First-principles data

compound  system  theory  remark  transition level above valence band of 4H-SiC (-2/-3) [eV]
V_Si near the 4H-SiC/SiO₂ interface, SiO₂ on both polar faces  5.8 Å into the 4H-SiC from interface 1, the Si face, (0001), of 4H-SiC against SiO2, at a site bonded to 4 C  HISS  one site in one model; the same calculation in HSE06 missed its lab check  3.44